DFT results

We ran r²SCAN on Al<sub>3</sub>Ir<sub>4</sub>Fe (No. 123) and found that its transverse speed of sound in a polycrystal is 2.841 km/s and its elastic Debye temperature is 397.4 K.
When IrTi<sub>8</sub> (No. 139) (at 12 GPa) is calculated with r²SCAN, the change in volume is -7.515 %.
When MnRu (No. 123) is calculated with HSE (remark: doubtful: it relaxed to a cell whose proportions differ from the given one's by over 8%), the volume is 14.9 Å³/atom.
We ran SevenNet-0 (machine-learned potential) on BeSnPbSe<sub>3</sub> (No. 11) and found that its volume is 27.6 Å³/atom.
We ran r²SCAN on In<sub>5</sub>Pt<sub>2</sub>Hf<sub>4</sub> (No. 10) (-2.25% biaxial strain in the (001) plane) and found that its volume is 20.5 Å³/atom.
We ran HSE on gamma-tungsten oxide (W<sub>18</sub>O<sub>49</sub>) (+1.5% biaxial strain in the (001) plane) (remark: doubtful: the cell isn't fully relaxed) and found that its calculated band gap is 0.00 eV.
We ran LAK on PbGe<sub>3</sub> (No. 156) and found that its calculated band gap is 0.00 eV.
When Li9Mg2CdO3 (P-3m1) (on the lattice of Li9Mg2CoO3) is calculated with r²SCAN, the mean distance to the nearest neighbour is 2.160 Å and the mean distance from the Cd site to its 12 nearest neighbours is 2.814 Å.
When Y4CoPtPd (P2/m) is calculated with GGA-PBEsol, the lowest optical phonon at the zone centre (negative if imaginary) is 55.81 cm⁻¹.
When ZnNaCsS<sub>2</sub> (No. 15) (-3% uniaxial strain along [100]) is calculated with r²SCAN, the hole mass (harmonic mean over directions) is 0.898 m_e, the energy relative to the unstrained cell is 1.486 meV/atom and the uniaxial stress, positive in tension is -0.591 GPa.
When Ag<sub>7</sub>Pt<sub>3</sub> (No. 12) is calculated with GGA-PBEsol, the density of states within about 0.2 eV of the Fermi level is 0.385 states/eV per atom.
When Cu<sub>2</sub>SiSe<sub>3</sub> (No. 9) (-0.8% biaxial strain in the (010) plane) is calculated with HSE, the calculated smallest direct gap is 1.478 eV and the hole mass (harmonic mean over directions) is 0.333 m_e.